Calculated properties

Crystal	Case	Functional	Remark	Shortest Cl–Ru bond length to the surface [Å]	Cl-Ru bond length to surface (max) [Å]	Δz above the uppermost heavy atom of the adsorbate-free surface [Å]
bare Ru(0001)	Cl atom (bonded to 3 Ru of the surface) of reacted AlMeCl2 (split into CH3AlCl (on Ru) and Cl (on Ru)), coverage 0.99 per nm²	r2SCAN+rVV10	other products may be lower	2.47	2.49	1.9